Computed values

the gas-phase reaction SiMe3(Me-amd) → SiMe3 + Me-amd (Me-amd: N,N'-dimethylacetamidinato) was studied in a collision-limit estimate on CCSD(T)//PBE0-D3(BJ) (remark: not checked against measurements; the program warned about an electronic state), where its log10 of the upper limit to the high-pressure-limit rate constant (s⁻¹) at 200 °C equals -24.2, its log10 of the upper limit to the high-pressure-limit rate constant (s⁻¹) at 300 °C equals -16.5 and its log10 of the upper limit to the high-pressure-limit rate constant (s⁻¹) at 400 °C equals -11.0.
Within a collision-limit estimate on ωB97M(2)//PBE0-D3(BJ), the gas-phase reaction MgCpMe → MgCp + Me (remark: not checked against measurements) is found to have a log10 of the upper limit to the high-pressure-limit rate constant (s⁻¹) at 200 °C of -12.2, a log10 of the upper limit to the high-pressure-limit rate constant (s⁻¹) at 300 °C of -7.0 and a log10 of the upper limit to the high-pressure-limit rate constant (s⁻¹) at 400 °C of -3.4.
Within a collision-limit estimate on r2SCAN-D4//PBE0-D3(BJ), the gas-phase reaction Hf(OMe)3(OiPr) → Hf(OMe)3 + OiPr (remark: not checked against measurements) is found to have a log10 of the upper limit to the high-pressure-limit rate constant (s⁻¹) at 200 °C of -31.9, a log10 of the upper limit to the high-pressure-limit rate constant (s⁻¹) at 300 °C of -22.8 and a log10 of the upper limit to the high-pressure-limit rate constant (s⁻¹) at 400 °C of -16.4.
Within a collision-limit estimate on PBE0-D3(BJ), the gas-phase reaction LaCp2(OEt) → LaCp2 + OEt (remark: not checked against measurements) is found to have a log10 of the upper limit to the high-pressure-limit rate constant (s⁻¹) at 200 °C of -29.8, a log10 of the upper limit to the high-pressure-limit rate constant (s⁻¹) at 300 °C of -21.2 and a log10 of the upper limit to the high-pressure-limit rate constant (s⁻¹) at 400 °C of -15.1.
the gas-phase reaction Ru(CO)4(thf) → Ru(CO)4 + THF (thf: tetrahydrofuran) was studied in a collision-limit estimate on PBE0-D3(BJ) (remark: not checked against measurements), where its log10 of the upper limit to the high-pressure-limit rate constant (s⁻¹) at 200 °C equals 12.4.
Within a collision-limit estimate on ωB97M(2)//PBE0-D3(BJ), the gas-phase reaction AlMeCl2(PMe3) → AlMeCl2 + PMe3 (remark: not checked against measurements) is found to have a log10 of the upper limit to the high-pressure-limit rate constant (s⁻¹) at 200 °C of 5.2, a log10 of the upper limit to the high-pressure-limit rate constant (s⁻¹) at 300 °C of 7.5 and a log10 of the upper limit to the high-pressure-limit rate constant (s⁻¹) at 400 °C of 9.2.
Within a collision-limit estimate on PBE0-D3(BJ), the gas-phase reaction Sr(Me-amd)2 → Sr(Me-amd) + Me-amd (Me-amd: N,N'-dimethylacetamidinato) (remark: not checked against measurements) is found to have a log10 of the upper limit to the high-pressure-limit rate constant (s⁻¹) at 200 °C of -21.0, a log10 of the upper limit to the high-pressure-limit rate constant (s⁻¹) at 300 °C of -13.8 and a log10 of the upper limit to the high-pressure-limit rate constant (s⁻¹) at 400 °C of -8.6.
the gas-phase reaction VCl3(NiPr2) → VCl3 + NiPr2 was studied in a collision-limit estimate on CCSD(T)//PBE0-D3(BJ) (remark: not checked against measurements; the program warned about an electronic state), where its log10 of the upper limit to the high-pressure-limit rate constant (s⁻¹) at 200 °C equals -13.1, its log10 of the upper limit to the high-pressure-limit rate constant (s⁻¹) at 300 °C equals -7.3 and its log10 of the upper limit to the high-pressure-limit rate constant (s⁻¹) at 400 °C equals -3.2.
the gas-phase reaction Mo(PF3)3 → Mo(PF3)2 + PF3 was studied in a collision-limit estimate on ωB97M-V//PBE0-D3(BJ) (remark: not checked against measurements; a ground state's spin is unsure), where its log10 of the upper limit to the high-pressure-limit rate constant (s⁻¹) at 300 °C equals -1.6 and its log10 of the upper limit to the high-pressure-limit rate constant (s⁻¹) at 400 °C equals 1.7.
Within a collision-limit estimate on ωB97M-V//PBE0-D3(BJ), the gas-phase reaction Ru(CO)4(PEt3) → Ru(CO)4 + PEt3 (remark: not checked against measurements) is found to have a log10 of the upper limit to the high-pressure-limit rate constant (s⁻¹) at 200 °C of -1.4.
the gas-phase reaction In(CF3)Cl2 → InCl2 + CF3 was studied in a collision-limit estimate on ωB97M(2)//PBE0-D3(BJ) (remark: not checked against measurements), where its log10 of the upper limit to the high-pressure-limit rate constant (s⁻¹) at 200 °C equals -6.8, its log10 of the upper limit to the high-pressure-limit rate constant (s⁻¹) at 300 °C equals -2.3 and its log10 of the upper limit to the high-pressure-limit rate constant (s⁻¹) at 400 °C equals 0.8.
the gas-phase reaction WCl5(NCMe) → WCl5 + MeCN (NCMe: acetonitrile) was studied in a collision-limit estimate on ωB97M-V//PBE0-D3(BJ) (remark: not checked against measurements; spin-orbit coupling is treated only roughly), where its log10 of the upper limit to the high-pressure-limit rate constant (s⁻¹) at 200 °C equals 9.4, its log10 of the upper limit to the high-pressure-limit rate constant (s⁻¹) at 300 °C equals 10.8 and its log10 of the upper limit to the high-pressure-limit rate constant (s⁻¹) at 400 °C equals 11.7.
Within a collision-limit estimate on PBE0-D3(BJ), the gas-phase reaction [Ca(NH2)2]2 → 2 Ca(NH2)2 (remark: not checked against measurements) is found to have a log10 of the upper limit to the high-pressure-limit rate constant (s⁻¹) at 200 °C of -13.1, a log10 of the upper limit to the high-pressure-limit rate constant (s⁻¹) at 300 °C of -7.5 and a log10 of the upper limit to the high-pressure-limit rate constant (s⁻¹) at 400 °C of -3.6.
Within a collision-limit estimate on CCSD(T)//PBE0-D3(BJ), the gas-phase reaction BF3(py) → BF3 + pyridine (py: pyridine) (remark: not checked against measurements) is found to have a log10 of the upper limit to the high-pressure-limit rate constant (s⁻¹) at 200 °C of 7.4, a log10 of the upper limit to the high-pressure-limit rate constant (s⁻¹) at 300 °C of 9.3 and a log10 of the upper limit to the high-pressure-limit rate constant (s⁻¹) at 400 °C of 10.6.
the gas-phase reaction Mn(OAc)2 → Mn(OAc) + OAc was studied in a collision-limit estimate on PBE0-D3(BJ) (remark: not checked against measurements), where its log10 of the upper limit to the high-pressure-limit rate constant (s⁻¹) at 200 °C equals -30.5, its log10 of the upper limit to the high-pressure-limit rate constant (s⁻¹) at 300 °C equals -21.9 and its log10 of the upper limit to the high-pressure-limit rate constant (s⁻¹) at 400 °C equals -15.8.
Within a collision-limit estimate on CCSD(T)//PBE0-D3(BJ), the gas-phase reaction Zr(OMe)4(NMe3) → Zr(OMe)4 + NMe3 (remark: not checked against measurements) is found to have a log10 of the upper limit to the high-pressure-limit rate constant (s⁻¹) at 200 °C of 9.5, a log10 of the upper limit to the high-pressure-limit rate constant (s⁻¹) at 300 °C of 10.9 and a log10 of the upper limit to the high-pressure-limit rate constant (s⁻¹) at 400 °C of 11.9.